Computed values

Within r2SCAN molecular dynamics, one impact of a neutral 50 eV Ar atom on rearranged form of amorphous Si3N4 with F and NH (incident at 55° from the normal, on a line that passes 0.90 Å from H 0.7 Å above the top and 0.89 Å from N at the top, slab at 0 K) (remark: not checked against measurements; one trajectory, not a mean; a learned potential made the glass) is found to have a kinetic energy of the reflected argon atom of 8.94 eV, an E_f/Ei of the scattered Ar of 17.9 %, a kinetic energy of the NH ejected from the front of 0.60 eV, an exit angle of the NH ejected from the front (from the normal) of 57 degrees, a rotational and vibrational kinetic energy of the NH ejected from the front (as it comes clear) of 0.11 eV and an angle of emergence of the backscattered Ar from the normal of 57 deg.